First-principles data

At the DFT-PBEsol level, monoclinic ZrO2, space group P21/c, doped with antimony (6.25% of cation sites) and containing 1.56% compensating oxygen vacancies (stress-free, one quasi-random Zr30Sb2O63 cell) shows an average low-frequency dielectric constant at constant strain of 21.8, a minimum principal static dielectric constant (clamped, constant strain) of 18.5, an intermediate principal static dielectric constant at constant strain of 22.8 and a largest principal static relative permittivity ε^S of 24.1.
At the ωB97M-V//ωB97X-D3(BJ) level, the gas-phase dissociation P(NH2)⁺ → P + NH2⁺ (remark: not checked against measurements) shows a dissociation energy D_0 of 6.96 eV.
According to PBEsol at r²SCAN's lattice, a defect pair of an O vacancy and a Si substitutional on Hf in m-HfO2 (charge -1, at a 3-fold site of O, C1 symmetry, atom: the defect's Si, with 2 O and 1 Hf as neighbours) has an Einstein wavenumber ν̃_E in the stiffest direction with the remaining atoms held fixed of 447 cm^-1.
According to r²SCAN+rVV10, the reaction Hf-O + HF → Hf-F + H-O of one molecule with one Hf-O bond in amorphous Hf2Si2O5N2 (at one 2.04 Å bond picked for a low transition state, with the attacked Hf bonded to 2 N and 3 O, and the leaving O to 3 Hf at angles of 100° and 143° to the bond) (remark: a learned potential made the glass) has a ZPE correction to the energy of the unreacted molecule next to the bond (relative to the free gas and bare glass) of 0.06 eV.
At the r²SCAN + a Boltzmann-Landauer line model level, a polycrystalline fcc Al interconnect with a 1 nm non-conducting liner (trench twice as deep as wide, 295 K, diffuse walls, grains as long as the conductor is wide) (remark: not checked against measurements; some of the line model's inputs missed their lab checks; the comparison may favor copper) shows a resistance ratio to a Cu line with a 1 nm liner in a 10 nm wide trench of 1.20, a resistance ratio to a Cu line with a 1 nm liner in a 20 nm wide trench of 1.21 and a resistance ratio to a Cu line with a 1 nm liner in a 50 nm wide trench of 1.24.
At the DFT-r2SCAN level, a Zn substitutional on Al in w-AlN (net spin 2 μB at charge +1 and 1 μB at charge 0) (remark: one charge would lose its carrier to a band) shows a configuration-coordinate difference ΔQ between the q = +1 and q = 0 equilibrium geometries of 0.85 amu^½ Å and a maximum ionic displacement between the +1 and 0 charge states of 0.07 angstrom.
At the HSE06 on r²SCAN geometries level, an In atom (neighbours O at 2.08, 2.12, 2.13, 2.15 and 2.17 Å; nearest metal Zn at 3.02 Å; 4.37 Å from the defect) at an O vacancy holding one H (charge 0; as H on metal; the missing O was bonded to 2 In and 2 Zn; nearest metals In at 1.8 Å, In at 2.0 Å, In at 2.5 Å, Zn at 2.5 Å and Zn at 2.8 Å) in amorphous phase of In-Ga-Zn-O with 5:1:6 cation stoichiometry (remark: not checked against measurements; a learned potential made the glass; it may ionize in a larger cell; this method's Ga and In couplings were 30 to 70% too small in two measured radicals; the isotropic part lacks core polarization; this form is never the stable one in HSE06) shows an isotropic part of the ¹¹⁵In hyperfine tensor of 56.4 MHz, a weakest principal hyperfine coupling to the indium-115 nucleus of 52.9 MHz, a second-strongest principal hyperfine coupling to the indium-115 nucleus of 53.2 MHz and a largest-magnitude principal value of the ¹¹⁵In hyperfine tensor of 63.1 MHz.
At the rev-vdW-DF2//r²SCAN+rVV10 level, the reaction O-H* + PH3 → O-PH2* + H2 on dried amorphous SiO2, with strained, exposed Si and 1.4 free OH per nm² (1.45 nm² cell) (remark: r2SCAN+rVV10 missed its lab check on barriers; one patch of a glass that a learned potential made; other bonds change too; the slab has a lower form) shows an energy barrier with respect to the adsorbed state of 3.06 eV and a transition-state energy relative to the separated reactants of 2.45 eV.
According to transition-state theory on ωB97M-V//r²SCAN+rVV10, the reaction Si2H6(g) → SiH3* + SiH3* (dissociative adsorption; SiH3 goes to the C atom and SiH3 to the Si atom) at an atom of a step's edge and a top atom bonded to it (bare Si and bare C) on otherwise H-passivated 4H-SiC(000-1) surface with bilayer-high steps (2.62 nm² cell) (remark: r2SCAN+rVV10 missed its lab check on barriers) has a log rate (base 10, s⁻¹ per free site) with the gas at 1 Torr as the initial state, at 1100 °C of 3.2, a log rate (base 10, s⁻¹ per free site) with the gas at 1 Torr as the initial state, at 1350 °C of 2.9 and a log rate (base 10, s⁻¹ per free site) with the gas at 1 Torr as the initial state, at 1600 °C of 2.8.
At the DFT-HSE06 level, Ag5O6Pb2 [P-31m] (r2SCAN structure) shows an average Fermi velocity of 7.27 ×10⁵ m/s.
According to DFT-r2SCAN, Rh [Fm-3m] (in biaxial tension in (111), equal strains in the plane, free along its normal) (remark: run without spin, though a magnetic state lies lower at the highest stress) has an elastic strain energy per atom under a biaxial strain of 0.8% of 3.2 meV per atom, an elastic strain energy per atom under a biaxial strain of 2% of 19.3 meV per atom, an elastic strain energy per atom under a biaxial strain of 4% of 71.8 meV per atom, an elastic strain energy per atom under a biaxial strain of 6% of 149.7 meV per atom and an elastic strain energy per atom under a biaxial strain of 8% of 246.0 meV per atom.
At the ωB97X-D3(BJ) level, gaseous Ni(acac)2 (acac: acetylacetonate) (remark: a ground state's spin is unsure) shows a magnitude of the dipole moment of 0.79 D.
According to DFT-HSE06, a vanadium substitutional on B in c-BN (in its lowest form at each charge) (remark: not checked against measurements) has a V_rel (q = +1, EF = VBM) of 10.2 Å³, a V_rel (q = +1, EF = CBM) of 10.7 Å³, a min. slope of formation energy vs. (001) biaxial tensile strain across orientational variants of the defect, q = +1, EF = VBM of -420 meV/%, an upper bound over defect orientations of the formation energy change per unit tensile biaxial strain in the (001) plane, charge +1, Fermi level at VBM of -359 meV/%, a lowest slope of formation energy vs. tensile strain among defect orientations, uniaxial stress along [110], charge +1, Fermi level at the valence band maximum of -212 meV/% and a formation energy change per unit tensile strain under [110] uniaxial stress, highest value over orientations, q = +1, EF at the valence band maximum of -181 meV/%.
At the ωB97M-V//ωB97X-D3(BJ) level, the gas-phase dissociation PhCN⁺ → C7H4N⁺ (SMILES N#Cc1[c]cccc1) + H (parent molecule: benzonitrile) (remark: not checked against measurements) shows a dissociation energy D_0 of 4.23 eV.
At the rev-vdW-DF2 level, Ta(NH)Cl3 adsorbed on the N-terminated (10-11) surface of ε-TaN (remark: this method missed its lab check; some starts fell apart, so it may be short-lived) shows a formation energy referenced to solid Ta and gas-phase HCl, NH3 and H2 of -7.20 eV.
According to r²SCAN-D4//ωB97X-D3(BJ), the gas-phase dissociative ionization e⁻ + BH(NEt2) → BH⁺ + NEt2 + 2 e⁻ (remark: not checked against measurements) has a thermochemical reaction threshold ΔE(0 K) of 14.24 eV.